At the r2SCAN+rVV10 level, one NO molecule in densified SiO2 glass (at rest in the deepest energy well of a single cell, centered 2.85 Å from the closest atom of the undisturbed matrix, with a closest contact of 2.70 Å between N and O) (remark: the glass is a bond-switching model; the search can miss sites where the gas takes an electron or reacts) shows a net charge of the molecule from Bader analysis of -0.03 e, an integrated spin density on the molecule divided by the free-molecule value of 0.99, a guest molecule bond length of 1.168 Å, a largest shift in position of a host atom of 0.04 Å and a ΔE_strain of the amorphous host of 0.01 eV. According to r2SCAN+rVV10, one CO molecule in OSG network (SiCOH) of composition Si30C10O55H30 with a third as many CH3 groups as silicon atoms (at one cell's bottleneck, in a ring of 11 Si and 11 O atoms, centred 1.73 Å from the nearest atom of the undisturbed glass, closest contact O to H 2.29 Å, at the transition state) (remark: the glass is a bond-switching model) has a net charge of the molecule from Bader analysis of -0.03 e, a guest molecule bond length of 1.141 Å, a largest shift in position of a host atom of 1.13 Å and a ΔE_strain of the amorphous host of 0.40 eV. According to r2SCAN+rVV10, one HCl molecule in fluorosilicate glass (SiOF) with 7% F (modelled as Si36F8O68) (at one cell's bottleneck, in a ring of 8 Si and 8 O atoms, centred 2.35 Å from the nearest atom of the undisturbed glass, closest contact H to O 1.61 Å, at the transition state) (remark: the glass is a bond-switching model) has a net charge of the molecule from Bader analysis of -0.03 e, a guest molecule bond length of 1.300 Å, a largest shift in position of a host atom of 0.45 Å and a ΔE_strain of the amorphous host of 0.45 eV. According to r2SCAN+rVV10, one NO molecule in non-crystalline silicon oxycarbide containing 9 atom % C but no H (simulation cell Si42C10O64) (at rest in the deepest energy well of a single cell, centered 3.09 Å from the closest atom of the undisturbed matrix, with a closest contact of 2.87 Å between N and O) (remark: the glass is a bond-switching model; the search can miss sites where the gas takes an electron or reacts) has a net charge of the molecule from Bader analysis of 0.00 e, an integrated spin density on the molecule divided by the free-molecule value of 0.97, a guest molecule bond length of 1.164 Å, a largest shift in position of a host atom of 0.01 Å and a ΔE_strain of the amorphous host of 0.00 eV. According to r2SCAN+rVV10, one H2O molecule in glassy HfO2 (at rest in the deepest energy well of a single cell, centered 2.1 Å from the closest atom of the undisturbed matrix, with a closest contact of 1.33 Å between H and O) (remark: a learned potential made the glass; for the intact gas, which may also react with the glass) has a net charge of the molecule from Bader analysis of -0.03 e, a maximum intramolecular bond length d_max of 1.057 Å, a largest shift in position of a host atom of 0.44 Å and a ΔE_strain of the amorphous host of 0.81 eV. At the r2SCAN+rVV10 level, one H2 molecule in non-crystalline SiBCN with 8 atom % H (represented by Si28B24N54C8H10) (most favorable site in one cell, center to nearest glass atom 2.82 Å before insertion, shortest contact after insertion 2.68 Å for H–H, no thermal motion) (remark: the glass is a bond-switching model; for the intact gas, which may also react with the glass) shows a net charge of the molecule from Bader analysis of 0.00 e, a guest molecule bond length of 0.749 Å, a largest shift in position of a host atom of 0.02 Å and a ΔE_strain of the amorphous host of 0.00 eV. According to r2SCAN+rVV10, one CO2 molecule in p-OSG (SiCOH) with 2 CH3 per 3 Si (cell composition Si27C18O45H54) (transition state with closest guest–host pair C···H at 2.72 Å, in one cell's bottleneck centred 2.68 Å from the nearest atom of the glass without the guest) (remark: the glass is a bond-switching model; a lower path may be missing) has a net charge of the molecule from Bader analysis of -0.02 e, a maximum intramolecular bond length d_max of 1.169 Å, a largest shift in position of a host atom of 0.19 Å and a ΔE_strain of the amorphous host of 0.01 eV. According to r2SCAN+rVV10, one NH3 molecule in amorphous Si:H at 10 at.% H concentration (cell composition H12Si108) (at rest in the deepest energy well of a single cell, centered 1.62 Å from the closest atom of the undisturbed matrix, with a closest contact of 1.90 Å between N and Si) (remark: a learned potential made the glass; bonds of the glass change) has a net charge of the molecule from Bader analysis of -0.01 e, a maximum intramolecular bond length d_max of 1.029 Å, a largest shift in position of a host atom of 1.84 Å, a ΔE_strain of the amorphous host of 0.81 eV and a residual E_strain (gas removed) of 0.52 eV. According to r2SCAN+rVV10, one triplet O2 molecule in glassy Si4O5N2 (most favorable site in one cell, center to nearest glass atom 3.04 Å before insertion, shortest contact after insertion 3.00 Å for O–O, no thermal motion) (remark: a learned potential made the glass; the search can miss sites where the gas takes an electron or reacts) has a net charge of the molecule from Bader analysis of -0.01 e, an integrated spin density on the molecule divided by the free-molecule value of 0.99, a guest molecule bond length of 1.224 Å, a largest shift in position of a host atom of 0.02 Å and a ΔE_strain of the amorphous host of 0.00 eV. At the r2SCAN+rVV10 level, one NO molecule in hydrogenated amorphous silicon carbonitride (SiCN:H) with 39% H (modelled as Si36N22C28H54) (at one cell's bottleneck, centred 1.95 Å from the nearest atom of the undisturbed glass, closest contact N to H 2.12 Å, at the transition state) (remark: the glass is a bond-switching model; the search can miss sites where the gas takes an electron or reacts) shows a net charge of the molecule from Bader analysis of -0.08 e, an integrated spin density on the molecule divided by the free-molecule value of 0.96, a guest molecule bond length of 1.170 Å, a largest shift in position of a host atom of 0.60 Å and a ΔE_strain of the amorphous host of 0.14 eV. At the r2SCAN+rVV10 level, one CO molecule in hydrogenated amorphous carbon (a-C:H) with 36% H (modelled as C96H54) (at one cell's bottleneck, centred 1.78 Å from the nearest atom of the undisturbed glass, closest contact C to H 1.85 Å, at the transition state) (remark: the glass is a bond-switching model; for the intact gas, which may also react with the glass; a lower path may be missing) shows a net charge of the molecule from Bader analysis of -0.09 e, a guest molecule bond length of 1.146 Å, a largest shift in position of a host atom of 0.38 Å and a ΔE_strain of the amorphous host of 0.29 eV. According to r2SCAN+rVV10, one CH4 molecule in hydrogenated amorphous silicon carbonitride (a-SiCN:H, 21 at.% H, Si46N32C26H28 cell) (most favorable site in one cell, center to nearest glass atom 1.74 Å before insertion, shortest contact after insertion 2.13 Å for H–H, no thermal motion) (remark: the glass is a bond-switching model; bonds of the glass change; for the intact gas, which may also react with the glass; counted from a lower form of the glass) has a net charge of the molecule from Bader analysis of -0.02 e, a maximum intramolecular bond length d_max of 1.095 Å, a largest shift in position of a host atom of 3.23 Å and a ΔE_strain of the amorphous host of 0.01 eV.